First-principles data

| Compound | Symmetry | Case | Functional | Oxygen-17 hyperfine interaction tensor eigenvalue closest to zero [MHz] | Intermediate-magnitude principal value of the ¹⁷O hyperfine tensor [MHz] | ¹⁷O HFC principal value Aii (greatest in magnitude) [MHz] | Core-polarization contribution to the ¹⁷O isotropic hyperfine coupling constant [MHz] |
|---|---|---|---|---|---|---|---|
| α-Al2O3 | - | point defect Ta(Al), charge -1, spin 3/2, about C3 symmetry, nucleus: O with 4 Al at 1.85 to 2.00 Å, 3.23 Å from the atom with the most spin, mean of 3 alike | HSE06 | -1.34 | -1.44 | -2.93 | 0.19 |
| monoclinic ZrO2 | P21/c, monoclinic | Sc(Zr)–Ta(Zr) center, charge +1, spin 1/2, about C1 symmetry, nucleus: O with 3 Zr at 2.06 to 2.16 Å, 2.73 Å from the atom with the most spin | HSE06 | 1.33 | 1.68 | -13.8 | 4.20 |